Calculated properties

We ran r2SCAN meta-GGA on a Si dangling bond with N, N, O back bonds plus an extra NH2, near the interface of Si2N2O and Si(001) (a-Si2N2O side of interface 2, d = 3.4 Å) (remark: one site in one model; the site was built around H, so may be tight; a lower structure may be missing; the passivant also bonds to other atoms; not checked against measurements) and found that its E_bind (>0 = bound) relative to free NH2•, charge 0 before and after is 3.48 eV, its Eb(NH2) relative to the isolated NH2 radical, Eb > 0 if bound, EF = EV of Si is 2.13 eV, its passivation energy relative to a free NH2 radical (positive for binding), mid-gap Fermi level in Si is 2.51 eV and its binding energy of NH2 relative to the free radical (positive = bound), Fermi energy at the Si conduction band edge is 2.89 eV.